Calculated properties

Within DFT (PBEsol), ordered MgS$_{0.6}$Se$_{0.4}$ (Cm, #8) ((001) in-plane biaxial strain of -1.2%) is found to have a frequency of the lowest Γ-point optical mode (negative values denote imaginary frequencies) of 59.24 cm-1, an orientationally averaged electronic relative permittivity ε$_{r}$,∞ of 4.415 and a direction-averaged n(0) of 2.101.

PtLiZn (I4mm, #107) was studied in DFT-LDA, where its atomic volume equals 12.7 Å3/atom.

HfPt$_{3}$S$_{8}$ (P$\bar{3}$m1, #164) was studied in r²SCAN+D3(BJ), where its atomic volume equals 19.5 Å3/atom.

ordered Mg$_{0.25}$Hg$_{0.75}$Te (P$\bar{4}$3m, #215) was studied in revTPSS, where its ΔE$_{f}$ equals -0.29 eV per atom.

Within evGW0@PBEsol, MgCd$_{2}$SeTe$_{2}$ (Cm, #8) is found to have a calculated bandgap energy of 1.91 eV.

Within optB86b-vdW, PdSb$_{2}$ (Pnnm, #58) (under uniaxial strain of +2.4% in the [010] direction) is found to have a DOS near E$_{F}$ (about ±0.2 eV) of 0.411 states/eV per atom, an E(ε) − E(0) of 5.362 meV/atom and a longitudinal stress in uniaxial tension (+) or compression (−) of 2.920 GPa.

Within TASK, NaIn$_{3}$As$_{2}$Te$_{2}$ (P$\bar{4}$m2, #115) is found to have an electron effective mass of 0.14 m₀.

Within PET-OMat-S (machine-learned potential), Au5Tl (Cmmm) (remark: doubtful: it relaxed to a cell whose proportions differ from the given one's by over 8%) is found to have an atomic volume of 19.4 Å3/atom.